Calculated properties

With a learned potential, at 300 K with vibrations, on a structure that the potential relaxed and DFT didn't, we obtain for cubic Na6PdI8 (space group Fm-3m) a V(300 K) from an ML potential including phonons of 34.70 A^3/atom.
Calculations on LaMgAl$_2$ (space group Cmcm, #63) with a learned potential, at 300 K with vibrations, on a structure that the potential relaxed and DFT didn't yield a V(300 K) from an ML potential including phonons of 24.45 A^3/atom.
With a learned potential, at 300 K with vibrations, on a structure that the potential relaxed and DFT didn't, we obtain for ReOs$_6$ (space group Pnma, #62) a V(300 K) from an ML potential including phonons of 14.07 A^3/atom.
Calculations on CuScW$_2$O$_8$ (space group P$\bar{1}$, #2) with a learned potential, at 300 K with vibrations, on a structure that the potential relaxed and DFT didn't yield a V(300 K) from an ML potential including phonons of 11.87 A^3/atom.
Calculations on ordered RbI$_{0.75}$Br$_{0.25}$ (space group Pm$\bar{3}$m, #221) with a learned potential, at 300 K with vibrations, on a structure that the potential relaxed and DFT didn't yield a V(300 K) from an ML potential including phonons of 47.66 A^3/atom.
With a learned potential, at 300 K with vibrations, on a structure that the potential relaxed and DFT didn't, we obtain for Cs$_2$BaBr$_4$ (space group I$\bar{4}$2d, #122) a V(300 K) from an ML potential including phonons of 39.04 A^3/atom.